DFT results

| compound | case | method | remark | Arrhenius activation energy of the reaction from the adsorbed state (250 °C) [eV] | log10 of the prefactor of the reaction from the adsorbed state in s⁻¹ (250 °C) | log10 of the rate constant of the reaction from the adsorbed state in s⁻¹ (250 °C) | log10 of the reverse rate constant in s⁻¹ (250 °C) | log10 of the reaction probability per collision (250 °C) |
|---|---|---|---|---|---|---|---|---|
| amorphous SiO2 with 4.1 OH/nm² | reaction [C6H4N3]* + Hf(NMe2)4 → NMe2* + [C6H4N3]Hf(NMe2)3 (Hf(NMe2)4 = tetrakis(dimethylamido)hafnium) at a full inhibitor layer of benzotriazole (bound by benzotriazole + OH* → C6H4N3* + H2O; 2.1 per nm²), less one molecule per cell,, supercell area 1.45 nm², p_gas = 10 Pa | transition-state theory on r2SCAN+rVV10 | not checked against measurements; an unconfirmed saddle; one patch of a glass that a learned potential made; the reference layer relaxed to a lower form; the slab has a lower form; with estimated vibrations | 0.31 | 13.1 | 10.1 | 2.2 | -2.0 |